First-principles data

cobalt aluminum oxide (CoAlO3) (No. 148); r²SCAN (remark: without LO-TO splitting); maximum zone-center phonon frequency (no LO-TO splitting): 745 cm-1
titanium tin oxide (TiSn2O6) (No. 162), at the lattice parameters of ZrSn2O6; r²SCAN (remark: without LO-TO splitting); maximum zone-center phonon frequency (no LO-TO splitting): 629 cm-1
CsMgSbBr6 (No. 149), at p = 3 GPa; HSE (remark: without LO-TO splitting); maximum zone-center phonon frequency (no LO-TO splitting): 269 cm-1
titanium tin oxide (Ti6Sn2O) (No. 164); GGA-PBEsol (remark: without LO-TO splitting); maximum zone-center phonon frequency (no LO-TO splitting): 510 cm-1